{"formula": "TaWMo₃(010) surface", "sg": "Cm, monoclinic", "case": "thickness t = 4.5 Å", "xc": "PET-OMAD-S (machine-learned potential)", "surface energy per unit area [J/m2]": 2.98}
{"formula": "MgAgP(110) surface", "sg": "F4̄3m, cubic", "case": "thickness t = 4.3 Å", "xc": "PBEsol", "surface energy per unit area [J/m2]": 0.74}
{"formula": "BaZnO2", "sg": "Pna21", "case": "(010) surface, 11.0 Å film", "xc": "PBEsol+D3(BJ)", "remark": "doubtful: it includes the strain energy of another functional's geometry", "surface energy per unit area [J/m2]": 0.98}
{"formula": "SrCaZn2Sn2", "sg": "P3m1", "case": "(11-20) surface, 4.7 Å film", "xc": "PBEsol", "surface energy per unit area [J/m2]": 0.89}
{"formula": "VMn₅Ga₄(110) surface", "sg": "P4/mmm, tetragonal", "case": "thickness t = 8.0 Å", "xc": "WC", "remark": "doubtful: it includes the strain energy of another functional's geometry", "surface energy per unit area [J/m2]": 1.78}
{"formula": "MgZrRh", "sg": "Pnma", "case": "(001) surface, 16.3 Å film", "xc": "HSE06", "remark": "doubtful: it includes the strain energy of another functional's geometry", "surface energy per unit area [J/m2]": 1.91}
{"formula": "Al2GeO5", "sg": "Cmcm", "case": "(001) surface, 9.4 Å film", "xc": "PBEsol+D3", "remark": "doubtful: it includes the strain energy of another functional's geometry", "surface energy per unit area [J/m2]": 1.73}
{"formula": "Cr₂SbTe₆(112̄0) surface", "sg": "P3̄1m, trigonal", "case": "thickness t = 10.5 Å", "xc": "PBEsol", "remark": "not the ground state", "surface energy per unit area [J/m2]": 0.55}
{"formula": "ScVSb(100) surface", "sg": "Pnma, orthorhombic", "case": "thickness t = 10.7 Å", "xc": "MACE-MPA-0 (machine-learned potential)", "surface energy per unit area [J/m2]": 1.57}
{"formula": "TaW4Mo", "sg": "P21/m", "case": "(001) surface, 15.5 Å film", "xc": "EAM (force field)", "surface energy per unit area [J/m2]": 2.60}
{"formula": "RuNi₅(010) surface", "sg": "Pmmn, orthorhombic", "case": "thickness t = 15.0 Å", "xc": "PBEsol", "surface energy per unit area [J/m2]": 2.53}
{"formula": "CuHfNS(112̄0) surface", "sg": "R3̄m, rhombohedral", "case": "thickness t = 5.4 Å", "xc": "PET-OMat-S (machine-learned potential)", "surface energy per unit area [J/m2]": 1.06}
{"formula": "CaNi₂Ga(101̄0) surface", "sg": "P6₃/mmc, hexagonal", "case": "thickness t = 7.1 Å", "xc": "PBEsol", "surface energy per unit area [J/m2]": 1.72}
{"formula": "NbW₂(100) surface", "sg": "Cmmm, orthorhombic", "case": "thickness t = 9.5 Å", "xc": "HISS", "remark": "doubtful: it includes the strain energy of another functional's geometry", "surface energy per unit area [J/m2]": 4.15}
{"formula": "V₂Se₃(010) surface", "sg": "P1̄, triclinic", "case": "thickness t = 13.2 Å", "xc": "r2SCAN", "remark": "not the ground state", "surface energy per unit area [J/m2]": 0.63}
{"formula": "Ti2Pd3", "sg": "Cmcm", "case": "(100) surface, 7.0 Å film", "xc": "r2SCAN", "surface energy per unit area [J/m2]": 1.94}
{"formula": "Pb5SSe4", "sg": "I4/m", "case": "(100) surface, 9.6 Å film", "xc": "HSE06", "remark": "doubtful: it includes the strain energy of another functional's geometry", "surface energy per unit area [J/m2]": 0.24}
{"formula": "YZr5Zn6", "sg": "Immm", "case": "(001) surface, 7.1 Å film", "xc": "HSE06", "remark": "doubtful: it includes the strain energy of another functional's geometry", "surface energy per unit area [J/m2]": 1.82}
{"formula": "SrIn₂Bi(001) surface", "sg": "Pmmn, orthorhombic", "case": "thickness t = 15.2 Å", "xc": "rev-vdW-DF2", "remark": "doubtful: it includes the strain energy of another functional's geometry", "surface energy per unit area [J/m2]": 0.57}
{"formula": "CsRbPb₂Bi₂(010) surface", "sg": "Imm2, orthorhombic", "case": "thickness t = 14.0 Å", "xc": "PBEsol", "surface energy per unit area [J/m2]": 0.22}
{"formula": "MoFe₄(101) surface", "sg": "I4/m, tetragonal", "case": "thickness t = 7.9 Å", "xc": "r2SCAN", "remark": "doubtful", "surface energy per unit area [J/m2]": 2.84}
{"formula": "Ca₂MgPt₂(100) surface", "sg": "Immm, orthorhombic", "case": "thickness t = 4.3 Å", "xc": "r2SCAN+rVV10+SOC", "remark": "doubtful: it includes the strain energy of another functional's geometry", "surface energy per unit area [J/m2]": 1.10}
{"formula": "K₂PdF₃Br(010) surface", "sg": "Amm2, orthorhombic", "case": "thickness t = 19.8 Å", "xc": "r2SCAN+D3(BJ)", "surface energy per unit area [J/m2]": 0.51}
{"formula": "MgNi₆In₅(100) surface", "sg": "C2/m, monoclinic", "case": "thickness t = 19.6 Å", "xc": "LDA", "remark": "doubtful: it includes the strain energy of another functional's geometry", "surface energy per unit area [J/m2]": 1.36}
{"formula": "In2GaAs2Sb", "sg": "P-3m1", "case": "(10-10) surface, 13.6 Å film", "xc": "vdW-DF2", "remark": "doubtful: it includes the strain energy of another functional's geometry", "surface energy per unit area [J/m2]": 0.26}
{"formula": "In2F3", "sg": "C2/m", "case": "(010) surface, 8.6 Å film", "xc": "HSE06", "surface energy per unit area [J/m2]": 0.20}
{"formula": "MgHgTe₂(100) surface", "sg": "Pmn2₁, orthorhombic", "case": "thickness t = 6.9 Å", "xc": "HSE06", "surface energy per unit area [J/m2]": 0.25}
{"formula": "L12 TiAl3", "sg": "Pm-3m", "case": "(111) surface, 6.8 Å film", "xc": "LDA (VWN)", "remark": "doubtful: it includes the strain energy of another functional's geometry", "surface energy per unit area [J/m2]": 1.33}
{"formula": "IrZn₈(100) surface", "sg": "I4/mmm, tetragonal", "case": "thickness t = 8.1 Å", "xc": "PET-MAD-S 1.6 (machine-learned potential)", "surface energy per unit area [J/m2]": 0.96}
{"formula": "CdGeN₂(110) surface", "sg": "I4̄2d, tetragonal", "case": "thickness t = 6.9 Å", "xc": "PBEsol+D3(BJ)", "remark": "doubtful: it includes the strain energy of another functional's geometry", "surface energy per unit area [J/m2]": 1.98}
{"formula": "ZnIn₂GeN₄(100) surface", "sg": "I4̄2m, tetragonal", "case": "thickness t = 7.1 Å", "xc": "r2SCAN", "surface energy per unit area [J/m2]": 2.59}
{"formula": "La₂Fe₂Al₂C(010) surface", "sg": "C2/m, monoclinic", "case": "thickness t = 10.5 Å", "xc": "r2SCAN", "surface energy per unit area [J/m2]": 1.67}